Calculations on rhombohedral ScSnO2 in R-3m with r²SCAN yield an occupation n_3d per Sc atom of 1.2, a Sc 3d-band center vs. E_F (occupied states) of -4.73 eV, an occupation n_5s per Sn atom of 1.5, a Sn 5s-band center vs. E_F (occupied states) of -6.40 eV, an occupation n_5p per Sn atom of 1.8 and a Sn 5p-band center vs. E_F (occupied states) of -4.17 eV.

With r²SCAN+rVV10, we obtain for trigonal ordered Hg0.2Cd0.8Se in P3m1 an average electron effective mass of 0.08 m₀.

With r²SCAN, we obtain for orthorhombic MgNiZn in Imma an imaginary part of the dielectric constant due to interband transitions at 0.5 eV of 83, an imaginary part of the dielectric constant due to interband transitions at 0.75 eV of 43, an imaginary part of the dielectric constant due to interband transitions at 1 eV of 22, an imaginary part of the dielectric constant due to interband transitions at 1.25 eV of 17, an imaginary part of the dielectric constant due to interband transitions at 1.5 eV of 14 and an imaginary part of the dielectric constant due to interband transitions at 2 eV of 15.

With r²SCAN+rVV10, we obtain for orthorhombic BaSn5Te7 in Cmcm a density of states at the Fermi energy of 0.47 per eV per atom.

With r²SCAN+rVV10 shifted to the HSE06 gap, we obtain for orthorhombic BaCaMnSe3 in Cmcm a refractive index at 589 nm for light polarized along a of 2.47, a refractive index for 589 nm light polarised parallel to the b-axis of 2.41 and a RI at 589 nm (along c) of 2.47.

Calculations on monoclinic LiBaGaAs2 in C2/m with HSE yield a computed minimum direct energy gap of 0.83 eV and a computed band-gap energy (incl. SOC) of 0.77 eV.

Calculations on tetragonal FrRb3H4 in I4/mmm with r²SCAN+rVV10 shifted to the HSE06 gap yield a photon energy at which the direct absorption coefficient reaches 1 μm⁻¹ of 3.42 eV, a computed absorption onset relative to the band gap of 0.18 eV, a photon energy at which the direct absorption coefficient reaches 10 μm⁻¹ of 3.90 eV, a coefficient of direct absorption for 589 nm light of 0.00 per μm and an ideal solar cell efficiency for a 0.5 μm thick absorber with direct absorption only of 1.9 %.

Calculations on hexagonal SnTa3S6 in P63/mcm with r²SCAN yield a PDOS(E_F) of tin 5s orbitals per eV per atom of Sn of 0.011, a PDOS(E_F) of tin 5p orbitals per eV per atom of Sn of 0.10, a PDOS(E_F) of tantalum 5d orbitals per eV per atom of Ta of 0.63 and a PDOS(E_F) of sulfur 3p orbitals per eV per atom of S of 0.066.

Calculations on orthorhombic CaCu2O3 in Cmmm with r²SCAN shifted to the HSE06 gap yield a refractive index at 589 nm for light polarized along a of 3.21, a refractive index for 589 nm light polarised parallel to the b-axis of 2.52 and a RI at 589 nm (along c) of 1.90.

With r²SCAN+rVV10 shifted to the HSE06 gap, we obtain for Sr2ZnBiSb in Cmc21 a refractive index at 589 nm for light polarized along a of 4.26, a refractive index for 589 nm light polarised parallel to the b-axis of 4.01 and a RI at 589 nm (along c) of 4.21.

Calculations on cubic Er3Ni6Al2 in Im-3m with r²SCAN yield a main component V_zz of the EFG tensor at Ni of -3.10 ×10²¹ V/m², an asymmetry parameter of the electric field gradient at Ni of 0.13, a magnitude of C_Q(Ni) of 12.2 MHz, a highest nuclear quadrupole resonance frequency of nickel of 6.09 MHz, a main component V_zz of the EFG tensor at Al of 2.21 ×10²¹ V/m² and an asymmetry parameter of the electric field gradient at Al of 0.00.

With r²SCAN, we obtain for rhombohedral Sc2Fe3Co in R-3m a density of states at the Fermi energy of 0.32 per eV per atom.

Calculations on PdPtSe2 in P-4m2 with r²SCAN yield a Pt–Se nearest-neighbor distance of 2.44 Å and a Pd–Se nearest-neighbor distance of 2.45 Å.

Calculations on trigonal Cs3BiU2S9 in P-3m1 with r²SCAN+rVV10 yield a DOS effective mass m_d* of the conduction band of 27 m₀, a conduction-band effective DOS at 300 K of 3.5e+21 cm^-3, an energy difference between the first and second conduction bands of 0.00 eV, a hole mass of 0.74 m₀, a DOS effective mass m*_DOS (holes) of 3.5 m₀ and an effective valence band density of states (300 K) of 1.6e+20 cm^-3.

With r²SCAN, we obtain for Co2AuAl3 in P4/mmm a mean interband ε″ (800–2500 nm) of 14.

Calculations on monoclinic Ti5VC5 in C2/m with r²SCAN yield a 450 nm reflectance of 46 %, a 550 nm reflectance of 46 %, a 633 nm reflectance of 50 % and a 650 nm reflectance of 51 %.